## CsNa2SbSe4 (I-42m), +1.6% uniaxial strain along [100], other dimensions held
MACE-MPA-0 (machine-learned potential) results
energy difference ΔE with respect to the unstrained lattice: 0.856 meV/atom
uniaxial stress (tension positive): 0.477 GPa

## CrSbZr (Pnma), -0.8% uniaxial strain along [010]
SevenNet-l3i5 (machine-learned potential) results
energy difference ΔE with respect to the unstrained lattice: 0.167 meV/atom
uniaxial stress (tension positive): -0.332 GPa

## GdZn2 (Fd-3m), +2% uniaxial strain along [110]
PET-OMat-S (machine-learned potential) results
energy difference ΔE with respect to the unstrained lattice: 2.008 meV/atom
uniaxial stress (tension positive): 1.646 GPa

## Fe2Ni5Pd4Pt (Pm), +1.5% biaxial strain in the (001) plane
MACE-MPA-0 (machine-learned potential) results
energy difference ΔE with respect to the unstrained lattice: 5.327 meV/atom
average in-plane stress (tensile positive): 4.255 GPa

## CuLa2OP2 (C2/m), -1.5% biaxial strain in the (001) plane, other dimensions held
MACE-MPA-0 (machine-learned potential) results
energy difference ΔE with respect to the unstrained lattice: 6.612 meV/atom
average in-plane stress (tensile positive): -3.684 GPa

## Ti4W5 (I4/mmm), +3.6% uniaxial strain along [100]
PET-MAD-S 1.6 (machine-learned potential) results
energy difference ΔE with respect to the unstrained lattice: 5.502 meV/atom
uniaxial stress (tension positive): 3.399 GPa

## BiPd2Te (P-6m2), -2.4% uniaxial strain along [1-100]
MACE-MPA-0 (machine-learned potential) results
energy difference ΔE with respect to the unstrained lattice: 2.253 meV/atom
uniaxial stress (tension positive): -1.292 GPa

## Al2As3Ga (P3m1), +3.6% biaxial strain in the (0001) plane
r²SCAN results
remark: doubtful: two programs disagree under PBEsol
energy difference ΔE with respect to the unstrained lattice: 29.42 meV/atom

## Ba2BiO6Ta (C2/m), +1% uniaxial strain along [100]
PET-MAD-S 1.6 (machine-learned potential) results
energy difference ΔE with respect to the unstrained lattice: 0.782 meV/atom
uniaxial stress (tension positive): 1.589 GPa

## Ne (Im-3m), +2% biaxial strain in the (001) plane
r2SCAN+D3(BJ) results
energy difference ΔE with respect to the unstrained lattice: -0.100 meV/atom
average in-plane stress (tensile positive): -0.036 GPa

## AlCo5IrMo (Amm2), -0.5% biaxial strain in the (100) plane
r²SCAN results
energy difference ΔE with respect to the unstrained lattice: 1.071 meV/atom
average in-plane stress (tensile positive): -2.638 GPa

## ordered Cd0.5Zn0.5O (P3m1), -1% uniaxial strain along [1-100]
r²SCAN results
energy difference ΔE with respect to the unstrained lattice: 0.341 meV/atom
uniaxial stress (tension positive): -0.760 GPa

## Be2Hg3S5 (R3m), -2% uniaxial strain along [0001]
PET-OMat-S (machine-learned potential) results
energy difference ΔE with respect to the unstrained lattice: 3.014 meV/atom
uniaxial stress (tension positive): -2.163 GPa

## BeTe2Zn (P-4m2), +1.5% biaxial strain in the (001) plane, other dimensions held
GGA-PBEsol results
energy difference ΔE with respect to the unstrained lattice: 3.976 meV/atom
average in-plane stress (tensile positive): 1.732 GPa

## W4BC (P2/c), -1.5% biaxial strain in the (100) plane
CHGNet 0.3.0 (machine-learned potential) results
energy difference ΔE with respect to the unstrained lattice: 2.934 meV/atom
average in-plane stress (tensile positive): -2.483 GPa

## BaCu2SiSe4 (I222), +1.6% uniaxial strain along [100]
SevenNet-0 (machine-learned potential) results
energy difference ΔE with respect to the unstrained lattice: 1.052 meV/atom
uniaxial stress (tension positive): 0.842 GPa